DFT results

band alignment in DD-RSH-CAM (as a correction to r²SCAN) gives a rhombohedral La₃BN₄(112̄0) slab (R3̄c) (against: water) a DD-RSH-CAM driving force for photocatalytic hydrogen evolution at pH 7 of 3.16 eV, a DD-RSH-CAM driving force for water oxidation at pH 7 of -2.18 eV and a DD-RSH-CAM minimum band-edge margin for straddling the water redox potentials at neutral pH of -2.18 eV.